First-principles data

Within r²SCAN, Cs2SF6 (Fm-3m) is found to have a volume of 20.3 Å³/atom.